DFT results

K2PdH4 in I4/mmm, at 300 K by r2SCAN meta-GGA -> phonon thermal conductivity along the a axis 3.2 W/m·K, κph ∥ b 3.2 W/m·K, lattice thermal conductivity along the c axis 2.9 W/m·K